compound & symmetry & theory & bulk modulus [GPa] \\
\hline
Co-Pd-Pt-Ni compound Co₂PdPtNi₅ & Cm, no. 8 & EAM (force field) & 187 \\
Ni-Pd-Cu-Ag compound Ni₇PdCu₂Ag₂ & P1, no. 1 & MACE-MPA-0 (machine-learned potential) & 149 \\